DFT results

With DFT-r2SCAN, we obtain for CuPaO$_{4}$ [I4/mcm, No. 140] a first-step weight loss due to O$_{2}$ release of 1.3 %.